Simulation summary

At the PBE+D3 level, ZnCdSn2O6 in Cm shows an energy of mixing from ZnSnO3 and CdSnO3 in the C2/m structure of 6.513 meV/atom.